Task: estimate the ωB97M-V/SMD//B3LYP-D4 with no outer waters result for the aqueous conversion of [CoCl2(OH)(H2O)3] (octahedral, singlet) to [CoCl2(OH)(H2O)3] (octahedral, quintet) (remark: not checked against measurements; a closed shell was kept, though an open one is lower).
Answer: standard Gibbs energy change at 25 °C 5.5 kJ/mol

Task: estimate the r2SCAN ΔSCF on r2SCAN+rVV10 geometries result for a surface Rh atom (bonded to H and 9 Rh, and to Se of the adsorbate; 0.1 Å above the adsorbate-free surface's top heavy atom; one of 2 alike) beside reacted H2Se (split into Se (on Rh) and 2 × H (on Rh)) on uncovered (111) face of rhodium (adsorbate coverage of 1.01 per nm²) (remark: its lab check passed, but had no case like this; other products may be lower).
Answer: core-level Rh 3d5/2 binding energy (from the Fermi level, calibrated to one measured line) 307.08 eV, core-level Rh 3d5/2 binding-energy shift (relative to the substrate's own line) -0.14 eV, initial-state part of the Rh 3d5/2 shift (relative to the substrate's own line) -0.30 eV and final-state (screening) part of the Rh 3d5/2 shift (relative to the substrate's own line) 0.16 eV

Task: estimate the r2SCAN with HSE06 band edges result for the point defect Fe_{Al} in zinc-blende aluminium arsenide (space group F4̄3m, cubic) (remark: less sure for a partly filled d or f shell; this method missed its lab check).
Answer: transition level above valence band (0/-1) 1.24 eV and transition level below conduction band (0/-1) 0.85 eV

Q: What does r2SCAN+rVV10 give for an isolated slab with 8 metal-atom layers built from bulk ferroelectric Pca21 ZrO₂ in the (100) orientation (polar c axis, 2 O replaced with F (2 F per O) on each face of a 26 Å² surface cell) (remark: the same calculation in HSE06 missed its lab check; the k-mesh can miss a band edge)?
A: The ionisation energy (from the bulk band edge, mean of both faces) is 9.38 eV.